| Formula | Space group | Case | Theory | Peak relaxation-time-normalized power factor at 300 K [×10¹⁰ W/(m K² s)] | Peak relaxation-time-normalized power factor at 600 K [×10¹⁰ W/(m K² s)] | Peak relaxation-time-normalized power factor at 900 K [×10¹⁰ W/(m K² s)] |
|---|---|---|---|---|---|---|
| ordered Sn0.25Ge0.75O2 | Immm | conduction-band electrons | r²SCAN+SOC | 2.0 | 5.7 | 10 |
| ordered Cd0.75Zn0.25S | P-43m | conduction-band electrons | HSE06+SOC | 1.7 | 4.7 | 8.4 |